Computed values

formula  space group  system  observed  theory  remark  result
Li2YMn2Zr2N6H  Cm  -  -  HSE06  -  theoretical band gap 2.32 eV
Zn5B12Sb11  P1  no spin  -  r2SCAN+rVV10  -  energy of formation 0.05 eV/atom
La3MnPO3Te  P4/nmm  (105) face  -  r²SCAN  -  ionization energy 3.54 eV
YCrNbO6  P4/nmm  -  -  r2SCAN+U  the magnetic order is undecided  net moment 0.20 μB/atom
YNb2O6  Pnma  double counting: following, bands: pbesol, kelvin: 600  -  PBEsol+DMFT at 600 K, paramagnetic  -  paramagnet's gap by DMFT 0.0 eV; mass enhancement by DMFT 1.50; electronic heat capacity coefficient γ by DMFT, per formula unit 27.2 mJ/(mol K²); paramagnet's largest lasting local moment along one axis by DMFT 0.30 μB; largest instantaneous local moment along one axis by DMFT 1.41 μB
GeIr2O7  P21/c  -  -  r2SCAN+rVV10  -  volume 10.1 Å³/atom
Ag2PaSbO6  R3  -  -  HSE06  -  theoretical least direct gap 3.00 eV
TlPbOI  C2/m  -  -  r2SCAN+rVV10  -  net moment 0.00 μB/atom
LiMoN2  P63/mmc  -  -  r²SCAN  -  volume 9.5 Å³/atom
TlAcS2  P4/mmm  -  -  r2SCAN+rVV10  -  volume 26.3 Å³/atom
LaCu3FeTc3O12  R-3  -  -  r2SCAN+U, by a search for non-collinear orders  -  net moment with spins free to turn 0.10 μB per formula unit
Zn2Mn2Nb2O9  P-3c1  -  -  r2SCAN+U  -  density 5.54 g/cm³; energy above competing phases 21 meV/atom
Fe3Ni13  P-6m2  -  -  r²SCAN  -  density 8.97 g/cm³; energy above competing phases 20 meV/atom; cohesive energy 4.73 eV/atom; states at Fermi level 0.74 per eV per atom
NiPd2  P-3m1  (01-11) face  -  r2SCAN+rVV10  -  work function 5.03 eV
brookite TiO2  Pbca  -  -  r²SCAN  -  net moment 0.00 μB/atom
SrNi2C2  Pbam  -  -  r²SCAN  -  energy of formation -0.04 eV/atom
Ag(BF4)F  P4/n  -  -  r²SCAN  -  theoretical least direct gap 0.95 eV
Na3CdOF3  P4/mmm  (110) face  -  r²SCAN  -  surface energy 0.52 J/m2
LiMg2BiTe  I212121  -  -  r2SCAN+rVV10  -  shear modulus 17 GPa; Young's modulus 45 GPa
L12 HfPt3  Pm-3m  -  -  HSE06  -  theoretical band gap 0.00 eV
Zr3Co  Cmcm  (001) face  -  r²SCAN  -  work function 2.99 eV
FeMoO3  C2/m  -  -  r2SCAN+U  -  largest atomic moment 3.71 μB; magnetisation 0.38 T; lead of parallel spins over the best other order -223.4 meV per magnetic atom
FePd3Ga4  R3  -  -  r²SCAN  -  energy of formation -0.45 eV/atom
AlN  P63/mmc  -  -  DD-r2SCANH  -  excess of the least direct gap over the band gap by DD-r2SCANH 0.32 eV
HfMo4C5  R-3m  -  -  r²SCAN  -  bulk modulus 336 GPa
WSe5  P1  -  -  r2SCAN+rVV10  -  energy of formation -0.28 eV/atom
GaMo3N5  Cmcm  -  -  r²SCAN  -  volume 10.4 Å³/atom
SiO2  I-42d  -  SiO2 (amorphous, fused quartz): Young's modulus 70 GPa; SiO2 (amorphous, vitreous): shear modulus 31 GPa (298 K)  r²SCAN  -  shear modulus 80 GPa; Young's modulus 213 GPa
Sc2AlN3  Pmn21  -  -  r²SCAN  -  volume 11.2 Å³/atom
Ni3NbO6  C2  -  -  r2SCAN+U  -  density 5.39 g/cm³; energy above competing phases 147 meV/atom
InZr2SiN5  Pbcn  -  -  r²SCAN  -  density 5.80 g/cm³; energy above competing phases 145 meV/atom; cohesive energy 5.86 eV/atom
Dy2ScGe2  P4/mbm  -  -  r²SCAN  -  density 7.55 g/cm³; energy above competing phases 28 meV/atom; states at Fermi level 0.60 per eV per atom